## VP (vanadium monophosphide) in P-6m2, #187
DFT (PBEsol) results
N(E) within ~0.4 eV of EF: 0.440 states/eV per atom
direction-averaged ωp: 2.447 eV
in-plane Drude plasma frequency: 1.948 eV
ħω_p,c: 3.221 eV
ρ × λ (directional average): 28.36 10⁻¹⁶ Ω m²
resistivity–mean free path product in the basal plane: 37.81 10⁻¹⁶ Ω m²

## K2AuBr4 in P4/mmm, #123
r²SCAN+SOC results
remark: doubtful: a missing or small moment may come from starting with too little spin, or none
N(E) within ~0.4 eV of EF: 0.309 states/eV per atom

## SnGe8Pb3 in Pmm2, #25, at 0.5 GPa
r2SCAN meta-GGA results
N(E) within ~0.4 eV of EF: 0.140 states/eV per atom

## NiGaGe in P4/nmm, #129
WC results
N(E) within ~0.4 eV of EF: 0.382 states/eV per atom

## Pd2Pt2Ge in Pm, #6
r2SCAN meta-GGA results
N(E) within ~0.4 eV of EF: 0.527 states/eV per atom
max. Γ phonon freq. (computed cell): 258.5 cm⁻¹
alloy formation enthalpy from the Cmmm parent compounds Pd4Ge and Pt4Ge: -16.59 meV per atom

## Y6Pd2LiHg3 in I4mm
GAM results
N(E) within ~0.4 eV of EF: 0.965 states/eV per atom

## W4Mo in P-1
vdW-DF2 results
N(E) within ~0.4 eV of EF: 0.572 states/eV per atom

## NbPtMo2S8 in P-6m2, #187
DFT-LDA results
N(E) within ~0.4 eV of EF: 0.436 states/eV per atom

## YHfIr2 in P4/mmm
HSE06 hybrid DFT results
N(E) within ~0.4 eV of EF: 0.431 states/eV per atom

## SrCaIn2Sn8 in C2/m
r2SCAN meta-GGA results
N(E) within ~0.4 eV of EF: 0.405 states/eV per atom
max. Γ phonon freq. (computed cell): 140.9 cm⁻¹
alloy formation enthalpy from the Immm parent compounds SrInSn4 and CaInSn4: 3.248 meV per atom

## MnCr3Al2B4 in Cm, #8
DFT (PBEsol) results
N(E) within ~0.4 eV of EF: 0.419 states/eV per atom
modulus of rigidity (Hill average): 191.9 GPa
modulus of elasticity (Hill average): 456.7 GPa
max. Γ phonon freq. (computed cell): 910.2 cm⁻¹
alloy formation enthalpy from the Cmmm parent compounds Mn2AlB2 and Cr2AlB2: -9.263 meV per atom
Hill-averaged Poisson ratio: 0.190

## TaAu in P4/nmm, #129, 2 + 2 superlattice
DFT (PBEsol) results
N(E) within ~0.4 eV of EF: 0.824 states/eV per atom
direction-averaged ωp: 4.292 eV
in-plane Drude plasma frequency: 4.853 eV
ħω_p,c: 2.856 eV
ρ × λ (directional average): 10.12 10⁻¹⁶ Ω m²
resistivity–mean free path product in the basal plane: 8.256 10⁻¹⁶ Ω m²

## Ti2NbAl9 in P-3m1, #164
r2SCAN meta-GGA results
N(E) within ~0.4 eV of EF: 0.522 states/eV per atom
modulus of rigidity (Hill average): 77.93 GPa
modulus of elasticity (Hill average): 192.8 GPa
max. Γ phonon freq. (computed cell): 358.8 cm⁻¹
alloy formation enthalpy from the Pm-3m parent compounds TiAl3 and NbAl3: 1.468 meV per atom
Hill-averaged Poisson ratio: 0.237

## NbW3 in Pm-3n, #223
DFT (PBEsol) results
N(E) within ~0.4 eV of EF: 0.709 states/eV per atom
max. Γ phonon freq. (computed cell): 251.6 cm⁻¹
enthalpy of mixing ΔH_mix with respect to pure Pm-3n tungsten and Pm-3n niobium: 71.67 meV per atom

## BaSr3Pt2I2 in Pm, #6
OFR2 results
N(E) within ~0.4 eV of EF: 0.435 states/eV per atom

## MgLa2TlN in P4/mmm, #123
r²SCAN+D3(BJ)-ATM+SOC results
N(E) within ~0.4 eV of EF: 0.369 states/eV per atom

## Ta10AgAu in C2/m, #12
r2SCAN meta-GGA results
N(E) within ~0.4 eV of EF: 0.912 states/eV per atom
max. Γ phonon freq. (computed cell): 179.9 cm⁻¹
alloy formation enthalpy from the Cmmm parent compounds Ta5Au and Ta5Ag: -2.827 meV per atom

## indium monoantimonide-IV in Cmcm, #63, +2.4% uniaxial strain along [001]
r²SCAN-L results
N(E) within ~0.4 eV of EF: 0.406 states/eV per atom
stress along the uniaxial loading direction (positive for tension): 0.528 GPa

## Rh4NiIrAl6 in I4/mmm, #139
r²SCAN-L results
N(E) within ~0.4 eV of EF: 0.400 states/eV per atom

## CrS2 (chromium disulfide) in P-3m1, #164
HSE06 hybrid DFT results
N(E) within ~0.4 eV of EF: 0.384 states/eV per atom
spin polarisation of the electronic states near the Fermi level: 55.28 %
maximum site-projected spin moment: 2.788 Bohr magnetons

## Sc3AlSi2 in Immm, #71
optB86b-vdW results
N(E) within ~0.4 eV of EF: 0.571 states/eV per atom

## Nb3CuAu2Zn6 in Cmmm, -1.2% uniaxial strain along [010]
optB88-vdW results
N(E) within ~0.4 eV of EF: 0.411 states/eV per atom

## MoCo3 in I4/mmm
DFT-LDA results
N(E) within ~0.4 eV of EF: 1.273 states/eV per atom
spin polarisation of the electronic states near the Fermi level: -9.08 %
maximum site-projected spin moment: 0.598 Bohr magnetons

## VTa4NbC6 in P-3m1, #164
HSE06 hybrid DFT results
N(E) within ~0.4 eV of EF: 0.280 states/eV per atom